Simulation summary

According to DFT (PBE), the (110) surface of TiNiSi (F-43m) (3.9 Å film) has a conduction band minimum below the vacuum level of 3.99 eV. At the DFT (PBEsol) level, a Cl dopant on a Se site (site 2 of 2) in Mg₂MnSe₃ (C2/m, no. 12) (1 in 18) (remark: doubtful) shows a total spin moment per cell of 0.003 Bohr magnetons and a highest spin magnetic moment among all atomic sites of 4.175 Bohr magnetons. According to revPBE+D3(BJ), a neutral Al-on-Ga antisite in In2Ga2Al3P7 (I-4m2) (28-atom cell, from the pure elements) (remark: doubtful: it includes the strain energy of another functional's geometry) has an energy of formation of -0.31 eV. At the DFT (r2SCAN) level, substitutional Mn in fcc Ag (1 in 27) (remark: doubtful: it includes the strain energy of another functional's geometry) shows a substitution energy of 0.09 eV. At the DFT (PBE) level, a thin (010)-oriented layer of Pd₃P (about 7 Å thick) shows a work function φ of 4.70 eV. At the DFT (PBE) level, Nb4AsP3 (Cm) shows a N(E) within ~0.4 eV of E_F of 0.275 states/eV per atom. According to DFT (PBEsol), Sr₂N(112̄0) (R3̄m, no. 166) (3.8 Å film) (remark: doubtful: the average over energy may be far from the value at the Fermi level itself, and can even change the other way) has a N(E) within ~0.2 eV of E_F of 0.378 states/eV per atom. At the revPBE level, Sn₂SiGe (Imm2, no. 44) (remark: doubtful: it includes the strain energy of another functional's geometry) shows a formation enthalpy of 0.12 eV/atom.